Computed values

Q: What does HSE06-D3(BJ)//r²SCAN+rVV10 give for the etch step (*Ge)2(*SiCl)SiCl + Cl(g) → (*Ge)(*SiCl)SiCl2 + *Ge• (Cl• breaking the Si-Ge back bond, from the Si side; Ge in place of two of the site's Si neighbours) on Si(100)-(2×1):Cl with one Cl on each dimer atom (cell area 1.18 nm²) (remark: this method missed its lab check on barriers; semilocal DFT tends to lower or remove radicals' barriers; the saddle covers only part of the step; the saddle may be that of another motion)?
A: The activation barrier (from the adsorbed state) is 0.06 eV and the overall barrier (largest rise from any state to a later one) is 0.06 eV.

Q: What does HSE06-D3(BJ)//r²SCAN+rVV10 give for the reaction O-ZnMe* + O3 → O-Zn(OOOMe)* (oxidant's insertion; following O-H* + ZnMe2 → O-ZnMe* + CH4; the grafted Zn is bonded to one O of the surface) on hydroxylated α-cristobalite SiO2(101) with 4.9 single silanols per nm² (surface supercell of 1.63 nm²) (remark: not checked against measurements; a spin crossing wasn't calculated; its electronic state is in doubt; one determinant describes ozone poorly; the surface has already gained unpaired spins)?
A: The activation barrier (from the adsorbed state) is 0.18 eV and the overall barrier (largest rise from any state to a later one) is 0.18 eV.